Calculated properties

clean Pd(111) surface after uptake of 3.8 Br atoms/nm², removal of one surface atom as PdBr2(g), 0.79 nm^2 surface supercell
functional: RPBE//r²SCAN+rVV10
remark: not checked against measurements; an upper bound; its electronic state is in doubt; r2SCAN+rVV10's magnetism here may be an artefact
ΔE_removal at the most favorable site found, with any ligands drawn from the surface: 3.69 eV

alpha-GaN, Li_Ga-Li_i pair, charge +1, spin 1, about Cs symmetry, nucleus: N with 4 Ga at 1.93 to 1.95 Å, 2.98 Å from the atom with the most spin, mean of 2 alike
functional: PBEsol on HSE06 geometries
¹⁴N Fermi contact hyperfine constant: 1.15 MHz
¹⁴N dipolar HFCC A_dip (A∥ = A_iso + 2A_dip): 1.34 MHz
¹⁴N quadrupole coupling constant e²qQ/h: 0.33 MHz
local spin population from Voronoi analysis: 0.058 electrons

bare Ru(0001), O atom (bonded to C, and to Ru of the surface; one of 2 alike) of intact adsorbed Co(CO)3(NO), coverage 0.99 per nm²
functional: PBEsol ΔSCF on r²SCAN+rVV10 geometries
remark: not checked against measurements; partly dissociated, with a bond stretched by over 18%
BE(O 1s) + Φ(adsorbate-free surface) − BE(O 1s, O bonded to C in Co(CO)3(NO) gas): -3.75 eV

molybdenum silicide (Mo3Si) (Pm-3n, no. 223), Ta impurity, element-rich limits at μi = μi(pure element) or where a vacancy formation energy reaches zero, other compounds neglected
functional: PBEsol on r²SCAN geometries
remark: the same calculation in r2SCAN missed its lab check; this route is in doubt
Mo-rich equilibrium activation enthalpy of diffusion via V_Mo, with its most stable site as the zero of energy: 5.57 eV
equilibrium activation energy for diffusion by the Mo vacancy mechanism, relative to its most stable site (Si-rich limit): 5.07 eV

single substitutional Rh impurity in the surface plane of Mo(111)
functional: BEEF-vdW on rescaled rev-vdW-DF2 geometries
remark: the same calculation in rev-vdW-DF2 missed its lab check on pure metals
ΔE_sub (Rh from Rh(s), Mo to Mo(s)): -0.69 eV
E_seg (vs. equivalent site 5.2 Å deep, negative when this site is preferred): -1.32 eV

monoclinic Ga2O3, Be_Ga-H_i pair, charge +1, spin 1/2, on the Ga site with 4 O at a mean 1.84 Å, about C1 symmetry, nucleus: Ga with 4 O at 1.82 to 1.87 Å, 3.36 Å from the atom with the most spin
functional: DD-PBE0 on HSE06 geometries
remark: the isotropic part lacks core polarization
A_iso(⁶⁹Ga): -25.3 MHz
axial hyperfine coupling constant b of ⁶⁹Ga (with A∥ = a + 2b): 0.44 MHz

(110) RuAl with 4.0 F nm⁻² on its terrace, etch step *RuF2 + *F → RuF3(g) (the Ru is an adatom, and takes F from the terrace), 1.00 nm^2 surface supercell
functional: RPBE//r²SCAN+rVV10
remark: not checked against measurements; a structure isn't fully relaxed; its electronic state is in doubt; r2SCAN+rVV10's magnetism here may be an artefact; the open-shell product is less sure
ΔEr for forming the separated products: 3.74 eV
desorption energy of the product molecule: 2.96 eV
desorption energy of the gaseous product from its lowest adsorbed form found: 3.83 eV

unpassivated silicon (100) in the p(2×2) tilted-dimer structure, Mo atom (in ClMoO2; bonded to 2 O and Cl, and to Si of the surface) of reacted MoO2Cl2 (split into ClMoO2 (on Si) and Cl (on Si)), θ = 0.85 nm⁻²
functional: PBEsol ΔSCF on r²SCAN+rVV10 geometries
remark: not checked against measurements; other products may be lower; less sure, as electrons probably drifted into a level that the hole pulls down; about the mean of a spin-split line; less sure for a transition metal in a compound
Mo 3d5/2 core-level shift relative to Mo bonded to 2 O and 2 Cl in gas-phase MoO2Cl2: -5.01 eV